crystal  symmetry  theory  remark  magnetic moment per atom [Bohr magnetons per atom]
InCs3I4  Im-3m  r²SCAN+rVV10  -  0.00
PbSn3O8  C2/c  r²SCAN+rVV10  -  0.00
KB4C2N3  Amm2  DFT (r2SCAN)  -  0.00
Pb2Ru2Zr3  I4/mmm  DFT (PBEsol)  -  0.00
CoFe2Ba  Cmcm  DFT (r2SCAN)  the magnetic order is undecided  1.78
ZnZr6Sb  Fm-3m  r²SCAN+rVV10  -  0.00
Be3MgS4  P3m1  hybrid DFT (HSE06)  -  0.00
calcium magnesium silicide  P6_3/mmc  DFT (r2SCAN)  -  0.00
W8Sb16O47S  P1  r²SCANh  -  0.00
Ir3Os5W5Ti3Li3Si8  Amm2  DFT (r2SCAN)  -  0.00
Zr3Hf4BiO16  P1  DFT (r2SCAN)  -  0.00
RuY2  Pnnm  DFT (r2SCAN)  -  0.00